Simulation summary

tetragonal PbTiO3 (P4mm), Ce on Pb's site; r²SCAN; nearest-neighbor Ce-O distance (charge state +2): 2.30 Å; Ce dopant offset from the lattice site at q = +2: 0.18 Å; nearest-neighbor Ce-O distance (charge state +1): 2.45 Å; Ce dopant offset from the lattice site at q = +1: 0.03 Å